Calculations on Ge substituting for Al (site 2 of 2) in Al2B3As3Sb2 (space group C2) (1 in 10) with DFT-PBEsol (remark: doubtful: it relaxed to a cell whose proportions differ from the given one's by over 8%) yield a density of states within about 0.4 eV of the Fermi level of 0.218 states/eV per atom.
Calculations on a (1 0 0)-oriented monoclinic Cd2Zn3SSe4 surface (space group C2, monoclinic) (thickness t = 13.7 Å) with DFT-PBEsol yield a surface energy of 0.72 J/m2.